Calculations on HfCuSn (No. 186) with r²SCAN yield a magnetic moment per atom of 0.00 μ_B/atom.
With rev-vdW-DF2, we obtain for Ge3TeSe2 (P3m1) a magnetic moment per atom of 0.00 μ_B/atom.
Calculations on BaV3O8 (P21/m) with r2SCAN+U yield a magnetic moment per atom of 0.00 μ_B/atom.
With r²SCAN, we obtain for fluorite-type lanthanum dihydride a magnetic moment per atom of 0.00 μ_B/atom.
With r²SCAN, we obtain for Zn2TiON2 (No. 4) a magnetic moment per atom of 0.00 μ_B/atom.
With r²SCAN, we obtain for SnTaS2 (No. 194) a magnetic moment per atom of 0.00 μ_B/atom.
Calculations on CaFeO(AsO4) (No. 19) with HSE yield a magnetic moment per atom of 0.00 μ_B/atom.
With r²SCAN, we obtain for Ca3C3Cl2 (No. 63) a magnetic moment per atom of 0.00 μ_B/atom.
With HSE, we obtain for K2CoPt2S4 (No. 69) (remark: the magnetic order is undecided) a magnetic moment per atom of 0.00 μ_B/atom.
With GGA-PBEsol, we obtain for SrNi2GeAs (No. 107) a magnetic moment per atom of 0.00 μ_B/atom.
With HSE, we obtain for AgCuAl2S4 (No. 121) a magnetic moment per atom of 0.00 μ_B/atom.
Calculations on sodium iodate (No. 160) with r²SCAN yield a magnetic moment per atom of 0.00 μ_B/atom.
Calculations on CaHoV2O6 (No. 7) with HSE (remark: 4f moments left out) yield a magnetic moment per atom of 0.00 μ_B/atom.
Calculations on monoclinic NaSbS2 (C2/c) with r²SCAN yield a magnetic moment per atom of 0.00 μ_B/atom.
Calculations on Ag2HgGeSe4 (No. 121) with r2SCAN+rVV10 yield a magnetic moment per atom of 0.00 μ_B/atom.
Calculations on SnSiTe3 (No. 162) with r2SCAN+rVV10 yield a magnetic moment per atom of 0.00 μ_B/atom.
With HSE, we obtain for monoclinic lutetium nickelate a magnetic moment per atom of 0.20 μ_B/atom.
Calculations on C15 Laves phase CeRh2 with r²SCAN yield a magnetic moment per atom of 0.25 μ_B/atom.
With r²SCAN, we obtain for Ti3Te2 (No. 139) a magnetic moment per atom of 0.00 μ_B/atom.
Calculations on iron diboride (No. 62) with r²SCAN yield a magnetic moment per atom of 0.00 μ_B/atom.
Calculations on Na3ScCl6 (P21/c) with r²SCAN yield a magnetic moment per atom of 0.00 μ_B/atom.
With r²SCAN, we obtain for K2Al2Sb2O7 (No. 164) a magnetic moment per atom of 0.00 μ_B/atom.
Calculations on BaHg8 (No. 139) with r²SCAN yield a magnetic moment per atom of 0.00 μ_B/atom.
With r²SCAN, we obtain for BaRh2Cu (No. 160) (remark: the magnetic order is undecided) a magnetic moment per atom of 0.00 μ_B/atom.